At the DFT (r2SCAN) level, NaCrTe2 (space group P-3m1) shows a ΔHf of -0.77 eV atom⁻¹.
According to HSE12, Sn4AtI7 (space group Cm) has an average electron effective mass of 0.31 m_e.